compound & symmetry & system & functional & remark & result \\
\hline
Hg3STe2 & Cmc21 & - & Stillinger-Weber (force field) & without LO-TO splitting & highest phonon wavenumber at q = 0 (without LO–TO splitting) 335 cm-1 \\
C15 TiCr2 & - & +3.38% shear strain between [001] and [110] & WC & - & DOS near EF (about ±0.2 eV) 0.555 states/eV per atom \\
MnFeAl & Fmm2 & - & LDA (VWN) & - & DOS near EF (about ±0.4 eV) 1.122 states/eV per atom; maximum spin magnetic moment on a single atom 0.000 Bohr magnetons \\
Cu2CdSnS2Se2 & C2 & - & DFT (PBEsol) & - & minimum optical phonon frequency ω_min at the Γ point (imaginary modes negative) 51.65 cm-1 \\
Mo3Cu2Al3 & P3m1 & - & PET-OMat-S (machine-learned potential) & - & second-order elastic constant C44 46.49 GPa; Poisson's ratio νH in the Hill approximation 0.344; longitudinal wave speed cL in a polycrystal 5.529 km s⁻¹; polycrystalline transverse sound velocity 2.699 km s⁻¹; Debye temperature from elastic constants 361.5 K \\
Cs3H2F & Immm & +1.5% biaxial strain in the (001) plane & DFT (PBEsol) & - & εs 11.7 \\
Sb3GaN4 & P3m1 & - & DFT (PBEsol) & - & atomic volume 15.3 A^3/atom \\
CaCu2Al3 & P6/mmm & - & GAM & - & atomic volume 16.8 A^3/atom \\